Computed values

Calculations on SnO2 (P42/mnm) with Nb on 6.25% of the Sn sites (1.7×10²¹ cm⁻³) (periodic array of neutral dopants, at the undoped r2SCAN lattice, no spin-orbit coupling) with LAK on r2SCAN geometries (remark: not checked against measurements; dopant states pin the Fermi level, so the carrier count is an estimate) yield a mean energy of the second-lowest majority-spin Nb d level in the conduction band (above the valence band edge) of 4.37 eV, a bottom of the second-lowest majority-spin Nb d level in the conduction band (above the valence band edge) of 4.02 eV, a top of the second-lowest majority-spin Nb d level in the conduction band (above the valence band edge) of 4.57 eV, a filling of the second-lowest majority-spin Nb d level in the conduction band of 0.0 % and a share on Nb of the second-lowest majority-spin Nb d level in the conduction band of 71 %.